First-principles data

formula & symmetry & theory & volume [Å³/atom] \\
\hline
L10 NiCu & P4/mmm & PET-OMAD-S (machine-learned potential) & 10.8 \\